- H-terminated Si(100)-(2×1) (one H per dimer atom), band of the antisymmetric C-H stretch of CH2 bonded to C and Si (mixed with the antisymmetric C-H stretch of CH2 bonded to two C; one mode per cell) at the reacting site after the step Si-H* + Si(nPr)Cl3 → Si-Si(nPr)Cl2* + HCl, supercell cross-section 1.2 nm²: PBEsol (remark: not checked against measurements; the product may have lower forms; rough, from few k-points) infrared intensity (per cell, summed over both in-plane directions) 6.4 km/mol
- α-cristobalite SiO₂(101) surface with 4.9 single silanol groups per nm², band of the torsion of OH bonded to Si (mixed with the bend of OH bonded to Hf; one mode per cell) at the reacting site after the step Hf-O-H* + SiH3(NiPr2) → Hf-O-SiH3* + HNiPr2 (earlier: HfCl4 binds at O-H and loses Cl as HCl, then H2O replaces the grafted group's Cl with OH, releasing HCl (three times)), supercell cross-section 1.6 nm²: r2SCAN+rVV10 (remark: not checked against measurements; the product may have lower forms) infrared intensity (per cell, field normal to the surface) 0.0 km/mol